With r2SCAN ΔSCF, we obtain for the complex formed by a missing Al atom and a Si atom occupying an Al lattice site in AlAs (charge -2, atom: As with 1 Si at 2.33 Å and 2 Al at 2.46 Å, 2.3 Å from the defect) (remark: such values missed their lab check; one k-point can split like atoms by about 0.3 eV) an As 3d core-level shift relative to the perfect crystal of -0.87 eV, an As 3d BE shift due to initial-state effects, relative to the perfect lattice of -0.80 eV and a final-state contribution to the As 3d core-level shift relative to the perfect crystal of -0.07 eV.
Calculations on a Bi atom occupying a Ga lattice site in GaAs (charge 0, atom: As with 3 Ga at 2.42 to 2.43 Å and 1 Bi at 2.79 Å, 2.8 Å from the defect) with PBEsol ΔSCF on r2SCAN geometries (remark: such values missed their lab check; one k-point can split like atoms by about 0.3 eV) yield an As 3d core-level shift relative to the perfect crystal of -0.32 eV.
Calculations on the complex formed by a Cl atom occupying a C lattice site and an As atom occupying a Si lattice site in 4H-SiC (4H polytype, charge 0, on the Si site with 4 C at 1.89 to 1.90 Å and the C site with 4 Si at 1.88 to 1.90 Å, atom: As with 3 C at 1.91 to 1.92 Å and 3 Si at 2.52 Å, part of the defect) with PBEsol ΔSCF on r2SCAN geometries (remark: such values missed their lab check; less sure, as charge may have moved towards the hole) yield an As 3d binding energy minus that of arsenic substituting for silicon in charge state +1 of -1.65 eV.
With PBEsol ΔSCF on r2SCAN geometries, we obtain for the complex formed by a missing In atom and a Sn atom occupying an In lattice site in CuAu-I ordered InGaAs2 (In and Ga in alternate (001) planes (the real alloy is mostly random), charge -2, atom: As with 2 Ga at 2.45 Å and 1 In at 2.61 Å, 2.2 Å from the defect) (remark: such values missed their lab check; one k-point can split like atoms by about 0.3 eV) an As 3d core-level shift relative to the perfect crystal of -0.85 eV.
With r2SCAN ΔSCF, we obtain for the complex formed by a Si atom occupying a B lattice site and an As-on-B antisite in c-BAs (charge -1, atom: As with 4 As at 2.38 to 2.72 Å and 1 Si at 2.52 Å, part of the defect) (remark: such values missed their lab check; one k-point can split like atoms by about 0.3 eV) an As 3d core-level shift relative to the perfect crystal of -1.42 eV, an As 3d BE shift due to initial-state effects, relative to the perfect lattice of -0.91 eV and a final-state contribution to the As 3d core-level shift relative to the perfect crystal of -0.51 eV.
With PBEsol ΔSCF on r2SCAN geometries, we obtain for As on N's site next to Ca on Ga's site in wurtzite GaN (P63mc) (charge +3, atom: As with 2 N at 1.89 to 2.18 Å, 1 Ga at 2.39 Å and 1 Ca at 2.62 Å, part of the defect) (remark: such values missed their lab check) an As 3d binding energy minus that of arsenic substituting for gallium in charge state +2 of -1.65 eV.